Calculated properties

We ran r2SCAN+D3(BJ)-ATM on Y2In5Sn in Pbam and found that its average DOS within approximately ±0.4 eV of the Fermi level is 0.397 states/eV per atom. We ran PET-MAD-S 1.6 (machine-learned potential) on BaZnP in C2/m and found that its min. optical phonon freq. at Γ (imag. as negative) is 65.61 cm⁻¹. We ran hybrid DFT (HSE06) on a Fe_Sn center in Cu3Sn in P6_3/mmc (substitution level 1/6) and found that its energy of substitution is 0.81 eV. We ran DFT-PBEsol on a C_N center (site 2 of 2) in Hf4InN3 in P6_3/mmc (substitution level 1/18) and found that its average DOS within approximately ±0.4 eV of the Fermi level is 0.238 states/eV per atom. When ZrTiPt2Si2 (11-20) in R3m (d_slab = 6.3 Å) is calculated with DFT (r2SCAN), the surface formation energy is 2.18 J m⁻². We ran hybrid DFT (HSE06) on Pb3CdSSe3 in Imm2 and found that its calculated smallest direct gap is 1.584 eV and its directionally averaged hole effective mass (harmonic mean) is 0.224 m0. When a Mn_V center in CaV2O5 in Pmmn (substitution level 1/8) is calculated with DD-RSH-CAM, the calculated HOMO-LUMO gap is 3.392 eV, the total spin magnetic moment of the cell is 2 μ_B and the maximum atom-resolved spin moment is 2.951 μ_B. We ran r2SCAN+rVV10 on SnHfNb2S8 in P2/m and found that its average DOS within approximately ±0.4 eV of the Fermi level is 0.415 states/eV per atom.